First-principles data

hydrogen interstitial (H_i) in amorphous InGaZnO$_4$, q = +1, hydroxyl with O–Ga = 1.87 Å and O–In = 2.21 Å, next O at 1.71 Å from H by DFT-r2SCAN (remark: a learned potential made the glass; this method's wavenumbers just missed their lab check) => harmonic O-H stretching frequency 3162 cm^-1, O–H bond length 0.991 Å, Bader charge of the hydrogen atom 0.60 e